Calculated properties

According to PBE0-D3(BJ)/SMD//B3LYP-D4, Si–Sn bond oxidation by peracetic acid in water (SiH3–SnH3 cluster model of SiGeSn) (3 further explicit waters, etchant at 1 mol/L, one-step oxidation) (remark: this method missed its lab check; the change with temperature is unreliable) has a log10 of the Eyring rate per bond in s⁻¹ (80 °C, 1 mol/L of etchant) of -2.5.